First-principles data

With DFT-PBEsol, we obtain for HfO2 (space group P42/nmc) an energy relative to the P21/c structure of 46.46 meV/atom.